formula, space group, system, theory, remark, "E_rel (reference: P2/m ordering, 67% unlike pairs) [meV atom⁻¹]"
PtSSe, "Pm, monoclinic", "ordering with Pm symmetry, 46% of pairs unlike", TM, doubtful: it includes the strain energy of another functional's geometry, 5.048